DFT results

Substitutional selenium complexed with an interstitial nickel atom (Se_Si–Niᵢ) in diamond cubic Si [Fd3̄m, #227] (charge 0, atom: Ni with 6 Si at 2.26 to 2.43 Å, part of the defect) was studied in HSE06 ΔSCF on r2SCAN geometries (remark: such values missed their lab check, which had only other elements; one k-point can split like atoms by about 0.3 eV), where its core-level Ni 2p binding-energy shift (relative to interstitial Ni at charge 0) equals -0.06 eV.